Calculated properties

A Ga atom (bonded to 5 O at 1.89 to 1.99 Å) in amorphous In-Ga oxide (In:Ga = 1:2) (defect-free, quenched sample 6) was studied in r²SCAN with semicore states (remark: such values missed their lab check; a learned potential made the glass; the sign means little, as η is near 1), where its ⁷¹Ga NMR quadrupolar coupling parameter C_Q equals 12.2 MHz.

Within PBEsol on r²SCAN geometries, a single interstitial Ir atom in a-Al2SiO5 (charge state +2, EF at midgap, averaged over the lowest-energy site of each cell) (remark: not checked against measurements; a learned potential made the glass) is found to have a solution energy referenced to bulk Ir of 5.40 eV and a solution energy (atomic Ir reference) of -2.98 eV.

Within RPBE on rescaled r²SCAN geometries, an extra He atom in amorphous Ta36Si14N50 (in one cell, at the most stable site, with nearby atoms N 2.31, Ta 2.34, N 2.35, N 2.44, N 2.45, Ta 2.73 Å away, without zero-point energy) (remark: not checked against measurements; the glass itself settled at a site, which makes this unsure; a most stable site has a host atom moved to another place, and a lower one may have been missed; a learned potential made the glass) is found to have an E_sol per atom at the most stable site, He gas reference of 0.99 eV.

Within r²SCAN+rVV10, the etch step CHF3(g) → CHF2 (on 1 As) + F (on 1 In) (CHF3 breaking its C-F bond) on bare InAs(110) (1.57 nm² cell) is found to have a barrier ZPE correction (referenced to the adsorbed initial state) of -0.06 eV, a change in zero-point energy from the separated reactants to the transition state of -0.05 eV, a ΔZPE_ads (before reaction) of 0.01 eV and a ZPE correction to ΔE_rxn (product relative to separated reactants) of -0.03 eV.

Na on C's site in C (Fd-3m) (net spin 2 μB at charge +1 and 3 μB at charge 0, in a metastable form at charge +1) was studied in DD-r²SCAN (remark: may be a broken-symmetry spin state; such values missed their lab check), where its Eem^vert (e⁻ capture, initial q = +1) equals 3.82 eV, its Franck-Condon photoionization energy for electron release from charge 0 equals 3.94 eV, its Eem for hole capture at q = 0 (vertical, if radiative) equals 1.65 eV and its vertical optical ionization energy, hole to the valence band, initial charge state +1 equals 1.77 eV.

Within r²SCAN+rVV10, the band of the symmetric Co-C stretch of CH bonded to two C and Co (one mode per cell) at the reacting site after the step CoCp(CO)2 → Co(C5H5)(CO)* + CO* on clean (110) surface of molybdenum (computational cell 1.1 nm² in area) (remark: such values missed their lab check in r2SCAN+rVV10; the product may have lower forms) is found to have a harmonic normal-mode frequency of 405 cm⁻¹ and a ν̃_harm with H replaced by ²H of 394 cm⁻¹.

Within r²SCAN+rVV10, BiScO3 perovskite (space group R3c, zero stress, pseudocubic axes with a ≤ b ≤ c) (remark: this method missed its lab check; the cell is polar, so this may be a frozen ferroelectric's response) is found to have a fraction of the a-axis ionic permittivity due to the soft mode of 0.30 and a ratio of the soft-mode dielectric strength to the ionic permittivity along b of 0.30.

aluminum- and silicon-doped Pca2_1 ZrO2 with the two dopants on 6.25% and 3.12% of the cation sites respectively and 1.56% of the O sites vacant for charge compensation (zero stress, single Zr29Al2SiO63 SQS, homogeneous polarization switching via Pbcm, O ions crossing the cation planes) was studied in r²SCAN+rVV10 (remark: not checked against measurements; the polar phase is strongly distorted), where its switching barrier Eb equals 146.1 meV per formula unit, its ΔE(reversed − initial), same dopant site occupancy equals 13.3 meV per formula unit and its switched charge density along c divided by two (Ps) equals 83.2 μC/cm².

substitutional C on an O site near the amorphous Al2O3/amorphous InGaZn4O7 interface (1.9 Å into the a-InGaZn4O7 from interface 1) was studied in DFT (r2SCAN) (remark: one site in one model; one charge is only metastable; the glass itself may hold the carrier; includes a wider rearrangement of the stack; the same calculation in HSE06 missed its lab check), where its thermodynamic transition level ε(+4/+3) relative to the valence band maximum of amorphous InGaZn4O7 equals 1.39 eV, its thermodynamic transition level ε(+2/+1) relative to the valence band maximum of amorphous InGaZn4O7 equals 1.71 eV and its thermodynamic transition level ε(-1/-2) relative to the valence band maximum of amorphous InGaZn4O7 equals 1.67 eV.

a near-interface As dangling bond with two As-Ga back bonds in Al2O3/As-terminated GaAs(001) (0.7 Å into the GaAs from interface 1, the upper As-terminated (001) face of GaAs against Al2O3, total charge 0, reaction: As-H + H′2 → As-H′ + HH′) was studied in DFT (r2SCAN) (remark: one path at one site in one model; an end point may not be fully relaxed; more than one step, with one saddle converged; the path dips below its end; not checked against measurements), where its activation energy for the reverse reaction, Ea,r equals 1.11 eV.

a Si dangling bond back-bonded to three C atoms near the SiO2/4H-SiC(11-20) interface (0.8 Å into the 4H-SiC from interface 1, total charge 0, reaction: Si-H + H2O → Si-OH + H2) was studied in hybrid DFT (HSE06) (remark: one path at one site in one model; more than one step, with one saddle converged; not checked against measurements), where its ΔETS relative to a lone neutral passivated DB and H2O gas equals 1.58 eV.

Ge/Ce co-substituted Pca2₁ Hf0.5Zr0.5O2 (Ge on 6.25% of cation sites, Ce on 6.25% of cation sites) (0 GPa, Hf14Zr14Ge2Ce2O64 quasirandom supercell, single configuration, single domain, 1-axis on the long axis, 3-axis on the polarization vector as defined from cubic fluorite) was studied in r²SCAN+rVV10, where its clamped-ion piezoelectric coefficient e33 equals 0.57 C/m², its ionic contribution to the piezoelectric coefficient e33 equals -2.51 C/m² and its C33 at fixed internal atomic coordinates equals 437 GPa.

Within binary-encounter-Bethe (BEB) theory on G0W0 levels//ωB97X-D3(BJ), gaseous GeMe2(OH)2 (name: dihydroxydimethylgermane) (remark: not checked against measurements) is found to have a total ionisation cross section σ_ion for 12 eV electrons of 0.181 Å², a total ionisation cross section σ_ion for 15 eV electrons of 1.26 Å², a total ionisation cross section σ_ion for 20 eV electrons of 4.25 Å², a total ionisation cross section σ_ion for 30 eV electrons of 8.66 Å², a total ionisation cross section σ_ion for 50 eV electrons of 12.5 Å² and a total ionisation cross section σ_ion for 70 eV electrons of 13.4 Å².

Within rev-vdW-DF2, an ordered monolayer of the alcohol C18H38O (R-OH → RO* + H*, R = octadecyl, H* on a surface anion) on clean (001) surface of monoclinic ZrO2 (grafting density 3.73 molecules/nm², 1 per simulation cell) (remark: this kind of calculation missed its lab check; such changes were mostly too negative; the surface may rebuild to a lower form) is found to have a ΔΦ (vacuum level shift, no band bending) of -1.34 eV.

Within PBEsol on rescaled r²SCAN geometries, boron trapped by the nitrogen vacancy in N5Ta4 (#87) (energetically most favorable N site, B adjacent to 5 Ta) (remark: not checked against measurements) is found to have a binding energy of interstitial boron to the vacancy excluding ZPE (positive for attraction) of 3.17 eV and an Eb(B–vacancy) for interstitial B (positive = bound, incl. r²SCAN ZPE) of 3.18 eV.

Within ωB97X-D3(BJ), the transition state of the gas-phase protolysis SiF4 + CH3CH(CH3)OH → SiF3OCH(CH3)2 + HF (singlet path) is found to have a modulus of the imaginary frequency ω‡ of 790 cm⁻¹ and a net charge of the first reactant fragment from Hirshfeld population analysis of -0.24 e.

An In atom (bonded to 1 N at 2.12 Å and 5 O at 2.17 to 2.45 Å; bonded to the added N; 1.0 Å into the amorphous InGaZnO4 from the interface) at an O vacancy with added N (charge -1; 0.1 Å into the amorphous InGaZnO4 from the interface) in a stack of non-crystalline Al2O3 layer over a non-crystalline InGaZnO4 underlayer was studied in PBEsol ΔSCF on HSE06 geometries (remark: atoms' shifts narrowly missed their lab check; one small model of the interface; includes a wider rearrangement of the stack), where its In 3d CLS vs. mean BE inside defect-free a-InGaZnO4 equals -0.53 eV, its indium 3d chemical shift excluding final-state screening, referred to the average photoemission line inside the amorphous InGaZnO4 film without the defect equals -0.56 eV and its core-hole screening part of the indium 3d XPS peak shift from the mean position inside the defect-free amorphous InGaZnO4 layer equals 0.03 eV.

The (243) surface of TiN (Fm-3m) (unreconstructed, vicinal to Ti-ended (111), second lowest-energy edge termination in PBEsol at midway chemical potentials, whose least coordinated atom is Ti with 2 neighbours, stoichiometric) was studied in r²SCAN+rVV10 on rescaled PBEsol geometries (remark: not checked against measurements; run without spin, though a magnetic state lies lower), where its surface energy γ (chemical potentials midway between the pure elements' limits) equals 4.4 J/m².

the gas-phase ligand-exchange reaction ReCl5 + Al(CH3)3 → Re(CH3)Cl4 + Al(CH3)2Cl was studied in transition-state theory with Eckart tunneling on PW6B95-D3(BJ)//ωB97X-D3(BJ) (remark: not checked against measurements; in ωB97M-V at 300 °C it's limited by collisions, so only an upper bound; a far lower saddle may exist; overstated, as the saddle lies below the reactants; a second search found a slower path, over a saddle; strong spin-orbit coupling is left out), where its log₁₀[k∞(100 °C)/(cm³ molec⁻¹ s⁻¹)] equals -9.5, its log₁₀[k∞(200 °C)/(cm³ molec⁻¹ s⁻¹)] equals -9.5, its log₁₀[k∞(300 °C)/(cm³ molec⁻¹ s⁻¹)] equals -9.6 and its log₁₀[k∞(400 °C)/(cm³ molec⁻¹ s⁻¹)] equals -9.9.

A Fe-for-Pd substitution in Pd2Si (#189) (lowest-energy inequivalent site) was studied in PBEsol on r²SCAN geometries (remark: not checked against measurements), where its solution energy of Fe relative to bulk Fe and bulk Pd equals 1.48 eV.

Within rev-vdW-DF2//r²SCAN+rVV10, the reaction In(CH3COO)2* + F* → In vacancy + InF(CH3COO)2(g) at a top In atom (originally bonded to 3 O and 3 F) on fluorinated (111) facet of bixbyite In2O3 carrying 3.4 F per square nanometre (periodic surface cell, 1.78 nm² in area) (remark: not checked against measurements; a state may be metastable) is found to have an etch product desorption energy of 4.57 eV.

Within PBEsol on HSE06 geometries, a Cd-for-Ga substitution next to a N vacancy in GaN (charge +1, spin 1/2, about Cs symmetry, nucleus: Ga with 4 N at 1.89 to 1.96 Å, 3.18 Å from the atom with the most spin) (remark: this charge is never the stable one) is found to have a spin density integrated over the atom's Voronoi cell of 0.002 electrons.

Within r²SCAN+rVV10, polar orthorhombic Hf0.25Zr0.75O2 (space group 29) with a cation-site Ti fraction of 3.12% (zero external stress, random alloy modelled by one Zr24Hf7TiO64 SQS) is found to have a volume per cation site of 33.57 Å³ and a mean polar displacement of the anions from their fluorite sites of 0.284 Å.

The band of the antisymmetric Hf-O stretch of O bonded to three Hf and Ru (the higher in wavenumber of 2 such; one mode per cell) at the reacting site after the step O-H* + RuCp2 → O-Ru(C5H5)* + CpH on OH-covered monoclinic HfO2(-111) (2.3 terminal OH nm⁻², 2.3 bridging OH nm⁻²) (computational cell 1.3 nm² in area) was studied in r²SCAN+rVV10 (remark: the product may have lower forms), where its mean bond length ⟨r⟩ of the stretching bonds equals 2.135 Å and its bond-projected interatomic force constant in Cartesian coordinates equals 4.4 eV/Å².